Computed values

Compound & Symmetry & Method & Result \\
\hline
C7H14CuN4S2 & P21 & r2SCAN+rVV10 & effective mass of holes in a direction inclined at 22° to [101] 2.7 m0; effective mass of holes in a direction inclined at 5° to [10−1] 6.4 m0; mh* (∥ b) 9.3 m0 \\
ScTe5Y4 & I4/mmm & r2SCAN+rVV10 & width of the energy range where the principal components of Re ε differ in sign 0.26 eV; average interband contribution to Im(ε) in the 800–2500 nm range 21 \\